Simulation summary

compound	case	method	remark	result
amorphous SiO$_{2}$ slab bearing 4.1 OH per square nanometer of surface	band of the rock of CH3 bonded to N (mixed with the bend of OH bonded to Si; symmetric N-C stretch of CH3 bonded to N; the 6th highest in wavenumber of 6 such; one mode per cell) at the reacting site after the step O-H* + SiMe2(NMe2)2 → O-SiMe(NMe2)2* + CH4, 1.5 nm² per periodic cell	r2SCAN+rVV10	such values missed their lab check in r2SCAN+rVV10; one small patch, and a learned potential made the glass; the product may have lower forms	ω$_{harm}$ 963 1/cm
Si(100)-(2×1), with one H on each dimer atom	band of the rock of CH3 bonded to N (mixed with the rock of CH3 bonded to C; the lower in wavenumber of 2 such; 5 modes per cell) at the reacting site after the step Si-H* + Hf(NEtMe)4 → Si-Hf(NEtMe)3* + HNEtMe, 1.2 nm² cell	PBEsol	the product may have lower forms	intensity-weighted band centre (harmonic) 1069 1/cm